First-principles data

formula & space group & case & theory & result \\
\hline
Al3InP4 & P-43m & +1% uniaxial strain along [001], other dimensions held & GFN1-xTB (tight binding) & energy relative to the unstrained cell 0.679 meV/atom; uniaxial stress, positive in tension 0.958 GPa \\
HfTaO4 & R-3m & -0.5% uniaxial strain along [0001] & PET-MAD-S 1.6 (machine-learned potential) & volume 10 Å³ per atom \\